Calculated properties

AlB2N3 [Cm], under 1.5 GPa pressure by HSE06@PBE => computed min. direct gap 4.339 eV
Cs2InCl5 [P4/mmm], uniaxial strain ε = -0.5% along [100] by MN12-SX => computed min. direct gap 3.819 eV
FrAg2CuSe2 [C2/m] by PBEsol => computed min. direct gap 1.766 eV
Sr3Ga3Ge2TaO14 [P321] by DD-r²SCANH => computed min. direct gap 7.043 eV